{"formula": "ordered Sr0.8Ca0.2O", "sg": "R-3m", "xc": "r²SCAN", "E_form [eV per atom]": -3.02}
{"formula": "Sn14Co32Fe13Li3P2", "sg": "P-4m2", "xc": "r²SCAN", "net magnetization [μB/atom]": 1.20}